Simulation summary

compound  symmetry  method  remark  ΔEf [eV per atom]
Nb5Mo3C4  Cm  r2SCAN  -  -0.45
Be1 Ge2 Hg1 P4  I-4, #82  r2SCAN+D3(BJ)  doubtful: it includes the strain energy of another functional's geometry  -0.13